Calculated properties

Calculations on tetragonal intermetallic HfIr2Cu (space group P4/mmm, no. 123) with r2SCAN yield a states at Fermi level with spin-orbit coupling of 0.89 per eV per atom and a cohesive energy with spin-orbit coupling of 6.31 eV/atom.
With r2SCAN, we obtain for orthorhombic intermetallic Nb13Au3 (space group Amm2, no. 38) a states at Fermi level with spin-orbit coupling of 0.75 per eV per atom.
Calculations on Y2PdAu3 (space group Pmm2) with r2SCAN yield a states at Fermi level with spin-orbit coupling of 0.51 per eV per atom.
Calculations on monoclinic platinum zinc boride Pt3ZnB (space group C2/m, no. 12) with r2SCAN yield a states at Fermi level with spin-orbit coupling of 0.29 per eV per atom and a cohesive energy with spin-orbit coupling of 4.98 eV/atom.
Calculations on monoclinic La4IrAsSe2 (space group P2/m, no. 10) with r2SCAN+rVV10 yield a states at Fermi level with spin-orbit coupling of 0.68 per eV per atom.
With r2SCAN, we obtain for NiGeTe (space group P21/c) a states at Fermi level with spin-orbit coupling of 0.23 per eV per atom.
Calculations on tetragonal intermetallic La2Ni4InSn3 (space group P-4m2, no. 115) with r2SCAN yield a states at Fermi level with spin-orbit coupling of 0.70 per eV per atom.
With r2SCAN, we obtain for Ba2Au5Ga2 (space group P4/mmm) a states at Fermi level with spin-orbit coupling of 0.31 per eV per atom.